compound  symmetry  method  remark  formation energy referenced to the Pc phases of Mg2GeSiN4 and Zn2GeSiN4 [meV per atom]
Mg3ZnGe2Si2N8  P1  PBEsol+D3  doubtful: it includes the strain energy of another functional's geometry  -4.306